Computed values

| Crystal | Space group | Theory | 450 nm reflectance [%] | 550 nm reflectance [%] | 633 nm reflectance [%] | 650 nm reflectance [%] |
|---|---|---|---|---|---|---|
| BaTiTe3 | P6_3/mmc, No. 194 | r2SCAN+rVV10 | 32 | 30 | 30 | 30 |
| MgNiRh4Al2 | P4/mmm | r2SCAN | 56 | 58 | 60 | 60 |
| ReTc2N | P-6m2 | r2SCAN | 57 | 56 | 55 | 54 |
| Ti8AgZn3 | P4/mmm, No. 123 | r2SCAN | 56 | 59 | 61 | 60 |
| Pd5GeSi | P4/mmm, No. 123 | r2SCAN | 60 | 60 | 66 | 67 |
| Mg8Cu2In | C2/m, No. 12 | r2SCAN | 83 | 84 | 84 | 84 |
| TiPd3Zn2 | P4/mmm, No. 123 | r2SCAN | 51 | 53 | 58 | 59 |
| Ca2Mg3Ga | Cm | r2SCAN | 68 | 65 | 71 | 72 |